Calculations on thermal ALD of Mo on Mo(111) from MoCl5, then H2O (doses: 10 Pa for 2 s then 100 Pa for 10 s, with 5 s purges) with a mean-field microkinetic model on rev-vdW-DF2 (worse than guessing on published processes) (remark: this model missed its lab check; saturation is unsure, as dense layers rebuild the surface; no growth of Mo, with solid MoO2 favoured; that may be false, as this functional puts deposition too far uphill) yield a net GPC (Mo, 200 °C) of 0.00 atoms/nm², a net GPC (Mo, 300 °C) of 0.00 atoms/nm² and a net GPC (Mo, 400 °C) of 0.00 atoms/nm².